First-principles data

When Fe$_2$Co$_3$Au$_3$ (No. 47) is calculated with PET-OMat-S (machine-learned potential), the ΔH$_f$ is 0.1 eV/atom.

When Cu2SSe (P4mm) is calculated with MACE-MPA-0 (machine-learned potential) (remark: doubtful: it includes the strain energy of another functional's geometry), the ΔH$_f$ is -0.1 eV/atom.

When Pb4Sn2Bi2O13 (Imm2) is calculated with GGA-PBE (remark: doubtful: it includes the strain energy of another functional's geometry), the ΔH$_f$ is -1.2 eV/atom.

We ran RPBE on YSi2TaO8 (I-4) (remark: doubtful: it includes the strain energy of another functional's geometry) and found that its ΔH$_f$ is -2.8 eV/atom.

When BaAlGaO$_3$F$_2$ (No. 190) is calculated with revPBE (remark: doubtful: it includes the strain energy of another functional's geometry), the ΔH$_f$ is -2.7 eV/atom.

We ran MACE-MPA-0 (machine-learned potential) on RuMoN (No. 129) (remark: doubtful: it relaxed to a cell whose proportions differ from the given one's by over 8%) and found that its ΔH$_f$ is 0.3 eV/atom.

We ran r²SCAN on ordered Sc$_{0.5}$Ga$_{0.5}$N (No. 156) and found that its ΔH$_f$ is -1.2 eV/atom.

When KYSn$_2$O$_6$ (No. 121) is calculated with GGA-PBEsol, the ΔH$_f$ is -2.2 eV/atom.

We ran r²SCAN on ordered PbZr$_{0.5}$Ti$_{0.5}$O$_3$ (No. 123) and found that its ΔH$_f$ is -2.6 eV/atom.

When ordered Sn$_{0.1}$Si$_{0.9}$ (No. 82) is calculated with GGA-PBE, the ΔH$_f$ is 0.0 eV/atom.

When Mo3Ti4N7 (C2/m) is calculated with PET-OMAD-S (machine-learned potential), the ΔH$_f$ is -1.3 eV/atom.

When MgSnO$_2$ (No. 105) is calculated with r²SCAN, the ΔH$_f$ is -1.9 eV/atom.

When Ag$_3$CuIn$_4$ (No. 25) is calculated with LAK (remark: doubtful: it includes the strain energy of another functional's geometry), the ΔH$_f$ is 0.1 eV/atom.

We ran r²SCAN+rVV10 on V$_3$Sb$_2$ (No. 166) and found that its ΔH$_f$ is -0.2 eV/atom.

We ran PBEsol+D3(BJ) on Hg$_3$Zn$_3$STe$_5$ (No. 156) and found that its ΔH$_f$ is -0.1 eV/atom.

We ran r²SCAN on AuCuSn$_2$ (No. 164) (remark: doubtful: it includes the strain energy of another functional's geometry) and found that its ΔH$_f$ is -0.1 eV/atom.

We ran MACE-MPA-0 (machine-learned potential) on ordered Sn$_{0.2}$Ge$_{0.8}$Te (No. 8) and found that its ΔH$_f$ is -0.1 eV/atom.

When Sr$_2$Pt$_5$Cd$_5$ (No. 38) is calculated with AM05 (remark: doubtful: it includes the strain energy of another functional's geometry), the ΔH$_f$ is -0.4 eV/atom.

We ran GGA-PBEsol on MnNi$_4$ (No. 166) and found that its ΔH$_f$ is 0.0 eV/atom.

When Al2PN (R3m) is calculated with GGA-PBE, the ΔH$_f$ is -0.7 eV/atom.

We ran MACE-MPA-0 (machine-learned potential) on ordered Ga$_{0.6}$Al$_{0.4}$Sb$_{0.6}$As$_{0.4}$ (No. 160) and found that its ΔH$_f$ is -0.2 eV/atom.

When Pb$_2$SnS$_2$Te (No. 44) is calculated with LAK (remark: doubtful: it includes the strain energy of another functional's geometry), the ΔH$_f$ is -0.5 eV/atom.

When B2NSb (P-6m2) is calculated with LDA, the ΔH$_f$ is 1.5 eV/atom.

When Ga$_3$N$_2$As (No. 44) is calculated with SCAN (remark: doubtful: it includes the strain energy of another functional's geometry), the ΔH$_f$ is -0.3 eV/atom.

We ran GGA-PBEsol on IrAgRuAl$_9$ (No. 99) and found that its ΔH$_f$ is -0.3 eV/atom.

When Sr4GeBr4 (P-43m) is calculated with GGA-PBEsol, the ΔH$_f$ is -1.5 eV/atom.

When silver(I) perrhenate scheelite is calculated with RPBE (remark: doubtful: it includes the strain energy of another functional's geometry), the ΔH$_f$ is -1.1 eV/atom. When AgReO4 (I41/a) is measured, the formation enthalpy is -176 kcal/mol, or -1.27 eV/atom (298 K).

When NiFe (P4/nmm) (started as P4/nmm) is calculated with LDA (remark: doubtful: it includes the strain energy of another functional's geometry), the ΔH$_f$ is 0.1 eV/atom.

We ran SevenNet-l3i5 (machine-learned potential) on ordered CuIn$_{0.75}$Al$_{0.25}$O$_2$ (No. 12) and found that its ΔH$_f$ is -1.3 eV/atom.

We ran GGA-PBEsol on tetragonal calcium titanium trioxide (remark: doubtful: it includes the strain energy of another functional's geometry) and found that its ΔH$_f$ is -3.2 eV/atom. In the lab, CaTiO3 (Pnma) shows a formation enthalpy of -1660.6 kJ/mol, or -3.4422 eV/atom (298 K).

When AlBN$_2$ (No. 51) is calculated with MACE-MPA-0 (machine-learned potential) (remark: doubtful: it includes the strain energy of another functional's geometry), the ΔH$_f$ is -0.9 eV/atom.

When ordered SnS$_{0.5}$Se$_{0.25}$Te$_{0.25}$ (No. 12) is calculated with MS2 (remark: doubtful: it includes the strain energy of another functional's geometry), the ΔH$_f$ is -0.3 eV/atom.